First-principles data

| compound | symmetry | case | functional | remark | result |
|---|---|---|---|---|---|
| CTe2 | Cmce | - | r²SCAN+rVV10 | - | relative energy E_rel (reference: Pa-3 structure) -13.43 meV per atom |
| VNO2F6 | Cmmm | - | r²SCAN+D3(BJ) | - | calculated band-gap energy 3.50 eV |
| MgLa2HfO6 | R3 | - | r2SCAN | - | formation energy from the elements -3.71 eV per atom |
| AgInSnTe4 | I-4 | - | MACE-MPA-0 (machine-learned potential) | - | G_H 11.06 GPa; Young's modulus (Voigt–Reuss–Hill average) 28.46 GPa; elastic modulus C11 28.95 GPa; elastic modulus C12 17.34 GPa; elastic modulus C13 18.64 GPa; elastic modulus C33 33.97 GPa |
| Sn3Ge2Si3 | P3m1 | - | HSE06 | doubtful: it includes the strain energy of another functional's geometry | formation energy from the elements 0.19 eV per atom |
| P2OS2 | C2/m | - | MACE-MPA-0+D3(BJ) (machine-learned potential) | - | minimum optical phonon frequency ω_min at the Γ point (imaginary modes negative) -443.5 cm-1 |
| K5AgO2Po | P4/mmm | - | PET-MAD-S 1.6 (machine-learned potential) | - | G_H 10.55 GPa; Young's modulus (Voigt–Reuss–Hill average) 27.52 GPa; elastic modulus C11 43.83 GPa; elastic modulus C12 9.85 GPa; elastic modulus C13 14.04 GPa; elastic modulus C33 48.51 GPa |
| In2GaBP4 | Amm2 | - | LDA | doubtful: it includes the strain energy of another functional's geometry | energy relative to the ordered Pmm2 structure -19.17 meV per atom |
| MnNiV2O7 | C2 | uniaxial strain ε = -3% along [001] | PBEsol | not the ground state | average volume per atom 11.6 A^3/atom |
| PbSrTi2O6 | P4/mmm | - | r2SCAN | doubtful | electron effective mass m* 0.67 mₑ |
| InAlPAs | P3m1 | - | PBEsol | - | bulk modulus B_0 68 GPa |
| CsScS2 | P63/mmc | - | HSE06+BSE | - | E_b (lowest direct exciton) 0.579 eV; excitation energy of the lowest-lying bright excitonic state 2.958 eV; refractive index at 589 nm including excitonic effects 2.643 |